bare GaAs(001)c(4×4)α slab, reaction SiH4(g) → SiH3* + H* (dissociative adsorption; SiH3 goes to the As atom and H to the Ga atom) at the two atoms of one dimer (bare Ga and bare As), middle dimer of the dimer group, 1.28 nm² slab cell; r2SCAN+rVV10; Si-As distance at the transition state (a bond that the reaction forms): 2.68 Å; H-Ga distance at the transition state (a bond that the reaction forms): 1.70 Å; Si-H distance at the transition state (a bond that the reaction breaks): 1.78 Å; lower bound on the transition state's imaginary frequency: 346 cm-1
H/Si(001)-(2×1), H-covered everywhere but the reaction site, reaction SiHCl3(g) → SiHCl2* + Cl* (dissociative adsorption; SiHCl2 goes to the As atom and Cl to the Si atom) at the two atoms of one dimer (bare Si and bare As), cell cross-section 2.36 nm² parallel to the surface; r2SCAN+rVV10; Si-As distance at the transition state (a bond that the reaction forms): 2.40 Å; Cl-Si distance at the transition state (a bond that the reaction forms): 2.89 Å; Si-Cl distance at the transition state (a bond that the reaction breaks): 2.48 Å; lower bound on the transition state's imaginary frequency: 85 cm-1